First-principles data

1. tetragonal Nb₂PtPd in P4/mmm, no. 123: HSEsol+SOC (remark: doubtful) mean Fermi velocity 6.216 10⁵ m/s
2. cubic LiHfPdAl in F4̄3m, no. 216: vdW-DF-cx lowest optical phonon at the zone centre (negative if imaginary) 165.7 cm⁻¹
3. tetragonal Cr₂Mn₃Al in P4/mmm, no. 123, (001) biaxial strain, ε = -1.5%: DFT (LDA) density of states within about 0.2 eV of the Fermi level 0.699 states/eV per atom, energy relative to the unstrained cell 8.791 meV/atom, mean in-plane stress, positive in tension -8.604 GPa
4. tetragonal LiBaSeH in P4/nmm, no. 129: DFT (LDA) computed band gap 1.75 eV
5. tetragonal Cu₂CrS₄ in I4̄2m, no. 121, at 8 GPa: r²SCAN+rVV10 (remark: without LO-TO splitting) highest zone-center phonon frequency 499 cm-1
6. tetragonal RuNiCu in I4mm, no. 107: DFT-r2SCAN resistivity times mean free path, ρλ (in the basal plane) 5.459 10⁻¹⁶ Ω m², resistivity times mean free path, ρλ (along c) 8.833 10⁻¹⁶ Ω m²
7. monoclinic Sn₂Si₃C₃ in Pm, no. 6: DFT-r2SCAN density of states within about 0.2 eV of the Fermi level 0.176 states/eV per atom
8. orthorhombic TiRhAl₄ in Cmmm, no. 65: DFT-HSE06 (remark: without LO-TO splitting) highest zone-center phonon frequency 417 cm-1
9. rhombohedral TiNb₃S₈ in R3m, no. 160: r²SCAN+D3(BJ) (remark: without LO-TO splitting) highest zone-center phonon frequency 392 cm-1
10. NbSbP2O10 in P4mm, -0.8% biaxial strain in the (001) plane: HISS+SOC computed smallest direct gap 4.659 eV
11. cubic CsHgCl3 in Pm-3m: SevenNet-0 (machine-learned potential) (remark: without LO-TO splitting) highest zone-center phonon frequency 192 cm-1
12. monoclinic Ta₂S₅ in C2/c, no. 15: r²SCAN+D3(BJ)-ATM lowest optical phonon at the zone centre (negative if imaginary) 47.50 cm⁻¹